Simulation summary

We ran Boltzmann equation in the hybrid HSE06 on hexagonal CdTe (temperature: 300) and found that its orientationally averaged κph at room temperature from the BTE with HSE06 force constants is 5.66 W/m-K, its lowest directional lattice thermal conductivity at room temperature from the Boltzmann transport equation with HSE06 is 5.40 W/m-K, its ratio of largest to smallest principal lattice thermal conductivity at room temperature from the phonon Boltzmann equation at the HSE06 level is 1.15, its average phonon broadening relative to mode frequency at room temperature from the BTE with the HSE06 hybrid functional is 2.21 % and its fractional contribution of the wave-like channel to κph at room temperature (BTE, HSE06 force constants) is 0.80 %. As measured, CdTe (sphalerite, F-43m) has a thermal conductivity of 5.85 W/(m K) (300 K). When orthorhombic Ca2H4Pd (Pnma) is calculated with HSEsol, the V/N is 12.0 Å³ per atom. We ran r²SCAN on NbRhSi (Pnma) and found that its r2SCAN λ⟨ω²⟩ with spin-orbit correction where applied is 95 meV² and its logarithmically averaged phonon energy ħω_log is 22.3 meV. We ran r2SCAN+rVV10 on the (110) surface of BiPtTe (P213) and found that its surface energy γ is 0.81 J/m2. We ran AMSET without the carriers' screening of phonons (r2SCAN's bands fitted to HSE06's, with spin-orbit coupling) on monoclinic Ca2O8W3 (Cm) and found that its μp at 900 K from AMSET is 0.0 cm²/(V s), its AMSET-calculated p-type power factor maximized over carrier concentration at 900 K is 1.5 μW/(cm K²), its p-type Seebeck coefficient S (10¹⁹ cm⁻³, 900 K, AMSET) is 567 μV K⁻¹, its figure of merit zT at 900 K and optimal hole doping, using an assumed value of κl is 0.13, its second-best-axis μp at 900 K computed with AMSET is 0.0 cm²/(V s) and its inverse hole lifetime due to polar phonons in the impurity-free crystal at 900 K is 748.2 per ps. When orthorhombic InO4W (Cmmm) is calculated with r²SCAN, the density is 8.31 g/cc, the energy relative to competing phases is 53 meV atom⁻¹ and the cohesive energy of the solid is 5.65 eV atom⁻¹. When Ta5W4 (I4/mmm) is calculated with r²SCAN, the magnetic moment is 0.00 μB per atom. We ran r2SCAN+U on triclinic As2O10Zn5 (P-1) and found that its K0 is 72 GPa.